Calculated properties

CH$_2$C(C)CC adsorbed on the Ru (0001) facet was studied in rev-vdW-DF2, where its shortest bond from adsorbate C to surface Ru equals 1.95 Å, its longest C-C bond length within the adsorbate equals 1.46 Å and its C-H bond length within the adsorbate equals 1.09 Å.